Q: What does r²SCAN+D3(BJ) give for the (100) surface of Be4B in P4/nmm (6.7 Å film)?
A: The work function is 4.71 eV.

Task: estimate the DFT (PBEsol) result for MgCoGe in P4/nmm.
Answer: density of states within about 0.4 eV of the Fermi level 0.602 states/eV per atom